Computed values

CuCrO2 (Cmcm), neutral Cu vacancy, 32-atom cell | vdW-DF2 (remark: doubtful) | net magnetic moment of the simulation cell (spin only) 0.001 μ_B | largest atomic spin magnetic moment 2.630 μ_B
FeZn2Al6 (P31m, no. 157) | HSE06 | electronic DOS in a window of about ±0.4 eV centered on the Fermi energy 0.304 states/eV per atom
ScNiGa2 (Cmcm), (001) surface, 12.8 Å film | vdW-DF2 (remark: doubtful: it includes the strain energy of another functional's geometry) | surface energy per unit area 1.14 J m-2
Ru3GaAl2 (Cmmm, no. 65) | HSE06 | calculated electronic band gap 0.00 eV